formula; space group; case; theory; ρ₀λ product along a (constant mean free path approximation) [×10⁻¹⁶ Ω m²]; ρ₀λ product along b (constant mean free path approximation) [×10⁻¹⁶ Ω m²]; c-axis ρ₀λ figure of merit in the constant-mean-free-path approximation [×10⁻¹⁶ Ω m²]; ρ_0λ from the directionally averaged conductivity in the constant-mean-free-path approximation [×10⁻¹⁶ Ω m²]
YPd2Si; Pnma; r2SCAN structure, axes c < b < a; DFT (PBEsol); 30.8; 19.9; 47.5; 28.9